DFT results

With MS2, we obtain for a (100)-oriented surface of rutile-type ZrO2 (9.7 Å film) an ionization energy of 7.65 eV. With HSE03, we obtain for a sheet of Sn2Ge2SeS7 (remark: doubtful) an ionization energy of 6.85 eV. Calculations on a (11-20)-oriented surface of rhombohedral TaSiC2 (R3m, rhombohedral) (6.4 Å film) with r2SCAN meta-GGA yield an ionization energy of 4.34 eV. With HSE06@PBE, we obtain for a (110)-oriented surface of orthorhombic tridymite (SiO2) (C222_1, orthorhombic) (8.8 Å film) an ionization energy of 8.49 eV. When SiO2 (amorphous) is measured, the ionisation energy is 9.4 eV. With r2SCAN+D3(BJ), we obtain for a (11-20)-oriented surface of rhombohedral AlAuLi2As2 (R3m, rhombohedral) (8.5 Å film) an ionization energy of 4.19 eV. Calculations on the (100) surface of HfO2 (Pca21) (10.5 Å film) with HSE06@PBE yield an ionization energy of 8.30 eV. Calculations on a (10-10)-oriented surface of 2H-SiC (P6_3mc, hexagonal) (10.7 Å film, hydrogen-capped) with PBE+rVV10L yield an ionization energy of 4.97 eV. Calculations on a (11-20)-oriented surface of trigonal LuLaO3 (P3m1, trigonal) (7.5 Å film) with r2SCAN meta-GGA yield an ionization energy of 4.37 eV.